LaMoO4F in C2/m was studied in r2SCAN, where its largest ω$_{LO}$ among the polar modes equals 990 cm⁻¹. Within r2SCAN and r2SCAN+rVV10, HgCdTe$_{2}$ in Pbcn is found to have a largest ω$_{LO}$ among the polar modes of 197 cm⁻¹.